DFT results

Calculations on a-Si<sub>17</sub>C<sub>19</sub>N<sub>18</sub>H<sub>46</sub> (at.%, 2.296 g/cc) with r²SCAN (remark: a learned potential made the glass) yield a zero-frequency dielectric constant of 5.60.

Calculations on a-Si<sub>0.53</sub>B<sub>0.47</sub>O<sub>0.792</sub>N<sub>0.648</sub> with r²SCAN (remark: a learned potential made the glass) yield a zero-frequency dielectric constant of 4.89.

With r²SCAN, we obtain for a-Ge<sub>37</sub>As<sub>6</sub>Te<sub>20</sub>Se<sub>37</sub> (remark: a learned potential made the glass) a zero-frequency dielectric constant of 16.8.

With r²SCAN, we obtain for a-Si<sub>0.63</sub>La<sub>0.37</sub>O<sub>0.558</sub>N<sub>0.838</sub> (remark: a learned potential made the glass) a zero-frequency dielectric constant of 15.5.

Calculations on a-(Al<sub>2</sub>O<sub>3</sub>)<sub>0.527</sub>(ZnO)<sub>0.473</sub> with r²SCAN (remark: a learned potential made the glass) yield a zero-frequency dielectric constant of 10.1.

With r²SCAN, we obtain for a-(ZrO<sub>2</sub>)<sub>0.526</sub>(TiO<sub>2</sub>)<sub>0.421</sub>(Nb<sub>2</sub>O<sub>5</sub>)<sub>0.053</sub> (remark: a learned potential made the glass) a zero-frequency dielectric constant of 25.0.

With r²SCAN, we obtain for a-Ge<sub>36</sub>Se<sub>37</sub>S<sub>27</sub> (remark: a learned potential made the glass) a zero-frequency dielectric constant of 9.15.

Calculations on a-Ge<sub>20</sub>P<sub>10</sub>Te<sub>30</sub>Se<sub>40</sub> (at.%) with r²SCAN (remark: a learned potential made the glass) yield a zero-frequency dielectric constant of 13.3.

With r²SCAN, we obtain for a-(B<sub>2</sub>O<sub>3</sub>)<sub>0.5</sub>(Al<sub>2</sub>O<sub>3</sub>)<sub>0.29</sub>(Y<sub>2</sub>O<sub>3</sub>)<sub>0.21</sub> (remark: a learned potential made the glass) a zero-frequency dielectric constant of 8.59.

With r²SCAN, we obtain for a-(SnO<sub>2</sub>)<sub>0.52</sub>(GeO<sub>2</sub>)<sub>0.28</sub>(WO<sub>3</sub>)<sub>0.2</sub> (remark: a learned potential made the glass) a zero-frequency dielectric constant of 12.1.

Calculations on a-(B<sub>2</sub>O<sub>3</sub>)<sub>0.316</sub>(SiO<sub>2</sub>)<sub>0.496</sub>(Li<sub>2</sub>O)<sub>0.188</sub> with r²SCAN (remark: a learned potential made the glass) yield a zero-frequency dielectric constant of 4.98.

With r²SCAN, we obtain for amorphous Ta40Zr40Ti20 oxide (remark: a learned potential made the glass) a zero-frequency dielectric constant of 22.6.